{"formula": "CdNi2Br6", "case": "sheet", "xc": "DFT-HSE06", "electron affinity [eV]": 3.89}